| formula | symmetry | case | functional | remark | result |
|---|---|---|---|---|---|
| AsBi4Sc5 | Immm | keeping the Sc5SbBi4 lattice | r²SCAN | - | mean distance to the nearest neighbour 2.947 Å; mean distance from the As site to its 6 nearest neighbours 2.884 Å |
| Hf2MnRh | P4/mmm | - | r2SCAN-L | doubtful | mean Fermi velocity 4.028 10⁵ m/s |
| C10H2I2O2S2 | C2/c | - | r2SCAN+D3(BJ) | - | mean distance from the I site to its first shell of neighbours 2.070 Å |
| VPO5 | P42/mbc | +2% uniaxial strain along [001], other dimensions held | HSE06 | - | calculated smallest direct gap 3.348 eV; hole mass (harmonic mean over directions) 4.321 m_e |
| OY2 | I41/amd | - | r2SCAN+rVV10 | - | density of states within about 0.2 eV of the Fermi level 0.605 states/eV per atom |
| Al4MoNb3 | P-1 | - | r²SCAN | doubtful: it includes the strain energy of another functional's geometry | formation energy -0.20 eV/atom |
| GePdTi | P-6m2 | - | PBEsol | - | longitudinal speed of sound in a polycrystal 5.510 km/s; transverse speed of sound in a polycrystal 2.812 km/s; elastic Debye temperature 379.9 K |
| Se3Ta2 | P21/m | -3% (001) biaxial strain | r²SCAN | - | calculated band gap 0.00 eV |